Computed values

Task: estimate the r²SCAN result for tetragonal Al2SSe2 (#109) (uniaxial strain ∥ [110]: -1.2%).
Answer: electron effective mass m* 0.42 m_0

Q: What does GGA-PBEsol give for tetragonal calcium chromium oxide (Ca2CrO4) (#139) (spin polarisation off)?
A: The cell length a is 3.611 Å, the length of lattice vector c is 12.12 Å, the mass density is 4.123 g/cc and the mean NN distance is 1.987 Å.

Q: What does PET-OMat-S (machine-learned potential) give for monoclinic rubidium chromium telluride (RbCrTe2) (#15)?
A: The volume per atom is 38.2 Å^3/atom.

Q: What does r2SCAN+D3(BJ) give for trigonal Sn2S3Te (#156)?
A: The B0 is 32 GPa.

Q: What does GGA-PBEsol give for tetragonal hafnium iridium silicide (HfIrSi5) (#123)?
A: The near-Fermi-level density of states (DOS, window half-width ≈ 0.2 eV) is 0.572 states/eV per atom.

Task: estimate the MS-PBEl result for monoclinic Hg2Sn2AsSb3 (#8).
Answer: near-Fermi-level density of states (DOS, window half-width ≈ 0.4 eV) 0.166 states/eV per atom

Task: estimate the GGA-PBEsol result for tetragonal La-Tb-Ag compound La2TbAg (#123).
Answer: E_form -0.09 eV/atom

Task: estimate the r2SCAN+D3(BJ) result for monoclinic titanium tantalum niobium sulfide (TiTa2NbS8) (#10).
Answer: near-Fermi-level density of states (DOS, window half-width ≈ 0.4 eV) 0.471 states/eV per atom

Q: What does PBEsol+DMFT give for tetragonal Gd-Mn-Ru-Ga compound GdMnRuGa2 (#119)?
A: The largest long-lived d-shell local moment in the paramagnetic state is 3.151 Bohr magnetons and the max. instantaneous d moment is 3.406 Bohr magnetons.

Q: What does PET-OMAD-S (machine-learned potential) give for InPbSb (P63mc) (+3% biaxial strain in the (0001) plane)?
A: The volume per atom is 31.2 Å^3/atom.

Task: estimate the LDA result for cubic Ta-Fe compound TaFe (#221) (noncollinear tetrahedral spin configuration).
Answer: computed energy band gap 0.00 eV

Q: What does LDA give for trigonal GeSeO (#144)?
A: The electron effective mass m* is 0.29 m_0.

Task: estimate the LDA result for cubic Nb-Sn compound NbSn (#198) (remark: doubtful: it includes the strain energy of another functional's geometry).
Answer: relative energy vs. the I4/mmm polymorph -91.34 meV/atom

Q: What does SevenNet-0 (machine-learned potential) give for orthorhombic Cr4C3O (#65) (remark: doubtful: it relaxed to a cell whose proportions differ from the given one's by over 8%)?
A: The lowest zone-center optical phonon frequency (negative if imaginary) is 129.7 1/cm.

Task: estimate the HSE result for Sn5S2Se4Te4 (P3m1).
Answer: computed energy band gap 0.00 eV

Task: estimate the GGA-PBEsol result for tetragonal Ti-Fe-Rh compound Ti3FeRh2 (#123) (remark: doubtful: two programs disagree under PBEsol).
Answer: n(589 nm) 3.781 and Im(ñ) at 193 nm 2.517